ordered Ga0.5Al0.5N (space group Pmmn) (biaxial ε∥ = -2%, (100) plane) was studied in HSE06 hybrid DFT, where its theoretical minimum direct energy gap equals 3.815 eV.